Calculated properties

Compound, Space group, Case, Functional, Result
GeSiTe3, P-1, -, r2SCAN+rVV10, volume 34.5 Å³ per atom
monoclinic wolframite scandium niobate, -, As interstitial (As_i), DFT-r2SCAN, M_tot(host cell + one As atom) − M_tot(host cell) 1 Bohr magnetons